We ran r2SCAN on an O atom (bonded to 1 Ga and 2 Zn at 1.82 to 1.96 Å) in amorphous InGaZnO4 (cooled at 3 K/ps) (defect-free, quenched sample 1) (remark: such values missed their lab check; a learned potential made the glass) and found that its C_Q (e²qQ/h) of ¹⁷O is -4.33 MHz and its η_Q is 0.64.
We ran r2SCAN on an O atom (bonded to 1 Ga and 3 Zn at 1.83 to 2.25 Å) in amorphous In-Ga-Zn oxide (In:Ga:Zn = 1:3:6) (defect-free, quenched sample 1) (remark: such values missed their lab check; a learned potential made the glass) and found that its C_Q (e²qQ/h) of ¹⁷O is 2.65 MHz and its η_Q is 0.70.
We ran HSE06 on r²SCAN geometries on an O atom (bonded to 1 In and 3 Zn at 1.88 to 2.30 Å) in In-Ga-Zn oxide (amorphous, 2:1:1 metal atomic ratio) (quenched structure 6, no defects) (remark: such values missed their lab check; a learned potential made the glass) and found that its C_Q (e²qQ/h) of ¹⁷O is -1.69 MHz.
When an O atom (bonded to 2 In and 2 Ga; 2.85 Å from the defect) at an O vacancy (charge +2; the missing O was bonded to 2 In and 1 Ga; nearest metals In at 2.2 Å, In at 2.4 Å, Ga at 2.8 Å, Ga at 3.1 Å and Ga at 3.4 Å) in non-crystalline In-Ga oxide of metal composition In:Ga = 1:1 is calculated with HSE06 on r²SCAN geometries (remark: such values missed their lab check; a learned potential made the glass; includes a lasting rearrangement of the glass), the C_Q (e²qQ/h) of ¹⁷O is 3.85 MHz.